Calculated properties

Crystal  Symmetry  Theory  Distance from chlorine to the closest atom in its first coordination shell [Å]  Longest Cl bond length in the first coordination shell [Å]
lead tetrachloride  C2/c  r²SCAN+D3(BJ)  2.399  2.400
vanadium(II) chloride  C2/m  r²SCAN+D3(BJ)  2.472  2.478